Computed values

Compound	Space group	Theory	Result
Li5Mg2Ag5	C2/m, No. 12	DFT (r2SCAN)	ε′(633 nm) -17; imaginary part of the dielectric function at 633 nm 5.2
Mn2NbV3O12	C2/m	r2SCAN+U	energy above the convex hull 18 meV atom⁻¹; volumetric mass density 4.34 g/cm3